Formula & Space group & Case & Method & Result \\
\hline
tetragonal O6 Pb1 Sn2 Sr1 & P4/mmm & - & MACE-MPA-0 (machine-learned potential) & C44 76.48 GPa; Poisson's ratio (Voigt–Reuss–Hill average) 0.256; longitudinal acoustic velocity (polycrystalline average) 5.766 km s⁻¹; vt (polycrystal) 3.300 km s⁻¹; θD from elastic constants 454.1 K \\
rhombohedral Ag3 Mg2 Zn1 & R-3m & lattice parameters set to Mg2Cu3Zn values & GGA-PBE & DOS within ~0.2 eV of EF 0.351 states/eV per atom \\
SrTi2SnO6 & P4/mmm & - & MACE-MPA-0 (machine-learned potential) & softest optical mode frequency at q = 0 (negative if unstable) -173.4 1/cm \\
monoclinic Pb2 S3 Se3 Sn4 & Pm & -1% axial strain in the [001] direction & LDA & energy relative to the unstrained structure 0.399 meV per atom; uniaxial stress σ (positive in tension) -0.549 GPa \\